AlB2-type MgB2 (P6/mmm), Ti substituting for Mg, 1 in 8; PBEsol; density of states N(E) averaged over approximately E$_F$ ± 0.4 eV: 0.257 states/eV per atom
Sr$_5$Pt$_2$Sn (Fmmm), Ni$_{\mathrm{Pt}}$, 1 in 8; BEEF-vdW; density of states N(E) averaged over approximately E$_F$ ± 0.4 eV: 0.567 states/eV per atom
NbVI$_6$ (P$\bar{3}$1m), neutral interstitial vanadium, 24-atom cell; rVV10; density of states N(E) averaged over approximately E$_F$ ± 0.4 eV: 0.685 states/eV per atom; spin polarization around the Fermi energy: -6.87 %; total magnetic moment per cell: 6.919 μB; maximum spin magnetic moment on a single atom: 2.676 μB
Y$_4$Cd$_4$AlGa$_3$ (Imm2); PBEsol; density of states N(E) averaged over approximately E$_F$ ± 0.4 eV: 0.576 states/eV per atom
Pt2Al3 (P-3m1), Ta substituting for Pt, 1 in 18; OFR2; density of states N(E) averaged over approximately E$_F$ ± 0.4 eV: 0.283 states/eV per atom
BaSb$_3$ (C2/m), Ge$_{\mathrm{Sb}}$ (3-fold site), 1 in 24; PBEsol; density of states N(E) averaged over approximately E$_F$ ± 0.4 eV: 0.228 states/eV per atom
Nb$_8$Fe$_2$PdSb$_4$ (C2), Hf$_{\mathrm{Nb}}$, 1 in 16; r2SCAN+SOC; density of states N(E) averaged over approximately E$_F$ ± 0.4 eV: 0.697 states/eV per atom
Ba$_3$CrN$_3$ (P6$_3$/m), O$_{\mathrm{N}}$, 1 in 12; HSE06; density of states N(E) averaged over approximately E$_F$ ± 0.4 eV: 0.073 states/eV per atom; spin polarization around the Fermi energy: -1.10 %; total magnetic moment per cell: 1.002 μB; maximum spin magnetic moment on a single atom: 0.888 μB
Y$_2$BiO$_2$ (I4/mmm); HSE03; density of states N(E) averaged over approximately E$_F$ ± 0.4 eV: 0.112 states/eV per atom
NbW$_4$S$_8$Se$_2$ (Cm), neutral V$_{\mathrm{S}}$ (site 1 of 8), 30-atom cell; r2SCAN+rVV10; density of states N(E) averaged over approximately E$_F$ ± 0.4 eV: 0.280 states/eV per atom
NaRuBi2O6 (R3); r2SCAN; density of states N(E) averaged over approximately E$_F$ ± 0.4 eV: 0.490 states/eV per atom
Co$_4$InSe$_8$ (F$\bar{4}$3m), Ge$_{\mathrm{In}}$, 1 in 4; optB88-vdW; density of states N(E) averaged over approximately E$_F$ ± 0.4 eV: 0.612 states/eV per atom
ZrSbSe (C2/m); r2SCAN+SOC; density of states N(E) averaged over approximately E$_F$ ± 0.4 eV: 0.204 states/eV per atom
Nb$_4$W$_5$Mo (P4/mmm); PBEsol; density of states N(E) averaged over approximately E$_F$ ± 0.4 eV: 0.560 states/eV per atom
VTe$_2$ (P$\bar{3}$m1); HSE06; density of states N(E) averaged over approximately E$_F$ ± 0.4 eV: 0.407 states/eV per atom; spin polarization around the Fermi energy: 39.43 %; maximum spin magnetic moment on a single atom: 1.935 μB
Ti$_5$In$_3$ (Cmmm); HSE12s; density of states N(E) averaged over approximately E$_F$ ± 0.4 eV: 0.787 states/eV per atom
Hf$_6$NiPd$_5$Ga$_6$ (P3), far pair; HSE06; density of states N(E) averaged over approximately E$_F$ ± 0.4 eV: 0.267 states/eV per atom
MgPt2Ga (P63/mmc); SCAN; density of states N(E) averaged over approximately E$_F$ ± 0.4 eV: 0.384 states/eV per atom
Sc3S4 (P-1), Br substituting for S (5-fold site), 1 in 16; r2SCAN+D3(BJ); density of states N(E) averaged over approximately E$_F$ ± 0.4 eV: 0.368 states/eV per atom
Sc$_3$Cu$_2$Al$_7$ (C2/m), Si$_{\mathrm{Al}}$ (6-fold site), 1 in 21; HISS; density of states N(E) averaged over approximately E$_F$ ± 0.4 eV: 0.284 states/eV per atom
1T-NbTe$_2$; rVV10; density of states N(E) averaged over approximately E$_F$ ± 0.4 eV: 0.647 states/eV per atom
Ag$_2$Ga$_3$Al$_6$ (R$\bar{3}$m); PBEsol; density of states N(E) averaged over approximately E$_F$ ± 0.4 eV: 0.351 states/eV per atom
HfIr2Zn (Fm-3m), Al substituting for Zn, 1 in 8; r2SCAN+SOC (remark: doubtful); density of states N(E) averaged over approximately E$_F$ ± 0.4 eV: 0.365 states/eV per atom
FePtPd$_6$Ni$_8$ (Cmmm); SOGGA; density of states N(E) averaged over approximately E$_F$ ± 0.4 eV: 1.331 states/eV per atom; spin polarization around the Fermi energy: -52.21 %; maximum spin magnetic moment on a single atom: 3.073 μB
Ba2Mg4Sn3Sb (P-4m2), neutral Ar interstitial, 30-atom cell; PBEsol (remark: doubtful); density of states N(E) averaged over approximately E$_F$ ± 0.4 eV: 0.247 states/eV per atom
Y$_3$GeC (Cmcm); HSE06; density of states N(E) averaged over approximately E$_F$ ± 0.4 eV: 0.543 states/eV per atom
Mo1 Pt3 Ru3 Ta1 (P-6m2, No. 187); optB86b-vdW; density of states N(E) averaged over approximately E$_F$ ± 0.4 eV: 0.635 states/eV per atom
PtPdCuSn (I$\bar{4}$m2), Ga$_{\mathrm{Pt}}$, 1 in 8; optPBE-vdW; density of states N(E) averaged over approximately E$_F$ ± 0.4 eV: 0.401 states/eV per atom
TaMoCo$_4$ (C2/m); PBEsol (remark: doubtful: it relaxed to a cell whose proportions differ from the given one's by over 8%); density of states N(E) averaged over approximately E$_F$ ± 0.4 eV: 1.459 states/eV per atom; spin polarization around the Fermi energy: -10.01 %; maximum spin magnetic moment on a single atom: 0.532 μB
B11 TiAg, Ni$_{\mathrm{Ag}}$, 25% Ni; PBEsol; density of states N(E) averaged over approximately E$_F$ ± 0.4 eV: 0.628 states/eV per atom
BaNbP$_2$O$_8$ (C2/m); HISS; density of states N(E) averaged over approximately E$_F$ ± 0.4 eV: 0.186 states/eV per atom
Ba$_3$Fe$_2$PbO$_9$ (P$\bar{3}$m1), neutral V$_{\mathrm{O}}$ (next to 2 Fe), 30-atom cell; r2SCAN+rVV10; density of states N(E) averaged over approximately E$_F$ ± 0.4 eV: 0.083 states/eV per atom; spin polarization around the Fermi energy: 60.17 %; total magnetic moment per cell: 18 μB; maximum spin magnetic moment on a single atom: 3.600 μB